Simulation summary

r2SCAN+rVV10//rev-vdW-DF2 run on CH3 on Al/Rh-terminated RhAl(110) with 15.8 preadsorbed Rh atoms per nm², 1.01 nm² cell (remark: the same calculation in rev-vdW-DF2 missed its lab check on clean surfaces) finished: chemisorption or physisorption energy (negative if bound) = -2.44 eV, coverage-induced change in adsorption energy from the clean surface (positive if weaker) = -0.53 eV
rev-vdW-DF2 run on CO adsorbed on Al/Co-terminated CoAl(110) precovered with 11.0 O per nm², 0.91 nm² cell (remark: this method missed its lab check on clean surfaces; the surface itself rearranges; the layer rearranges into a higher form than its reference, and a lower one may exist) finished: chemisorption or physisorption energy (negative if bound) = -1.93 eV, coverage-induced change in adsorption energy from the clean surface (positive if weaker) = 0.36 eV
ωB97M-V//r2SCAN+rVV10 run on NO on 1 ML H-capped Si(110) (one H atop each top Si), coverage 0.80 per nm², intact (remark: not checked against measurements; at best metastable, as a reacted form is lower in r2SCAN+rVV10) finished: E_slab+ads − E_slab − E_ads,free = -0.11 eV
RPBE//rev-vdW-DF2 run on HCOOH adsorbed on Ru(0001) with a precoverage of 5.9 CH3 nm⁻², 1.02 nm² cell (remark: the same calculation in rev-vdW-DF2 missed its lab check on clean surfaces) finished: chemisorption or physisorption energy (negative if bound) = 0.03 eV, coverage-induced change in adsorption energy from the clean surface (positive if weaker) = 0.21 eV
r2SCAN+rVV10//rev-vdW-DF2 run on MoOCl3 on Si-precovered Mo(110) (10.7 Si/nm²), 1.12 nm² cell (remark: the same calculation in rev-vdW-DF2 missed its lab check on clean surfaces; the surface itself rearranges) finished: chemisorption or physisorption energy (negative if bound) = -2.81 eV
rev-vdW-DF2 run on TiCl4 on Al-terminated Al3Ti(110) with 5.7 preadsorbed C2H5 per nm², 1.4 nm² cell (remark: this method missed its lab check on clean surfaces) finished: chemisorption or physisorption energy (negative if bound) = -0.37 eV
RPBE//rev-vdW-DF2 run on Rh(EtCp)(chd) adsorbed on Rh(211) precovered with 1.1 (EtCp) per nm², 1.78 nm² cell, chd: 1,3-cyclohexadiene (remark: the same calculation in rev-vdW-DF2 missed its lab check on clean surfaces; an adsorbate's ring lies on the surface, and has nearly left its metal) finished: chemisorption or physisorption energy (negative if bound) = 0.16 eV, coverage-induced change in adsorption energy from the clean surface (positive if weaker) = 0.61 eV
r2SCAN+rVV10 run on bare m-HfO2(001) with adsorbed N2O, coverage 0.95 per nm², intact (remark: the surface is metastable, as it has a lower form) finished: E_slab+ads − E_slab − E_ads,free = -0.76 eV
r2SCAN+rVV10//rev-vdW-DF2 run on AlCl2F on Al-terminated NiAl(100) (remark: the same calculation in rev-vdW-DF2 missed its lab check) finished: chemisorption or physisorption energy (negative if bound) = -2.99 eV, E_form using solid Al and HCl, HF and H2 gases as references = -6.35 eV
ωB97M-V//r2SCAN+rVV10 run on acetylacetone (enol) adsorbed on AlN(0001), with three F for every four top Al atoms, coverage 1.00 per nm², intact (remark: not checked against measurements; the slab has an unscreened polarization field; a bond of the surface opens) finished: E_slab+ads − E_slab − E_ads,free = -3.90 eV
optB88-vdW//rev-vdW-DF2 run on SiH4 adsorbed on Si-terminated tetragonal MoSi2(112) precovered with 9.7 CO per nm², 1.24 nm² cell (remark: the same calculation in rev-vdW-DF2 missed its lab check on clean surfaces; the surface itself rearranges; an adsorbed state may be short-lived; the layer has a lower arrangement that the search missed; may include a further rebuilding of the surface) finished: chemisorption or physisorption energy (negative if bound) = -0.49 eV, coverage-induced change in adsorption energy from the clean surface (positive if weaker) = -0.21 eV
rev-vdW-DF2 run on CH3CH2I adsorbed on Ir(111) with a precoverage of 2.9 CH2CHCH2 nm⁻², 1.03 nm² cell (remark: this method missed its lab check on clean surfaces) finished: chemisorption or physisorption energy (negative if bound) = -0.82 eV, coverage-induced change in adsorption energy from the clean surface (positive if weaker) = 0.35 eV
RPBE//rev-vdW-DF2 run on adsorbed RuF5 on Al/Ru-terminated RuAl(110) (remark: the same calculation in rev-vdW-DF2 missed its lab check) finished: chemisorption or physisorption energy (negative if bound) = -3.82 eV, formation energy (reference species: Ru(s), HF(g), H2(g)) = 0.34 eV
r2SCAN+rVV10 run on O3/GaN(10-10)-(OH,H) with one OH on every top Ga and one H on every top N, coverage 1.01 per nm², intact (remark: not checked against measurements) finished: E_slab+ads − E_slab − E_ads,free = -0.49 eV
RPBE//rev-vdW-DF2 run on SiH2Cl2 adsorbed on Si-terminated Mo3Si(110) precovered with 5.9 I per nm², 1.35 nm² cell (remark: the same calculation in rev-vdW-DF2 missed its lab check on clean surfaces; an adsorbed state may be short-lived) finished: chemisorption or physisorption energy (negative if bound) = 0.14 eV
RPBE//rev-vdW-DF2 run on Al(C2H5)2(acac) adsorbed on Al/Cu-terminated θ-CuAl2(101), acac: acetylacetonate (remark: the same calculation in rev-vdW-DF2 missed its lab check) finished: chemisorption or physisorption energy (negative if bound) = 0.70 eV, E_form using solid Al and CH4, H2O and H2 gases as references = 8.42 eV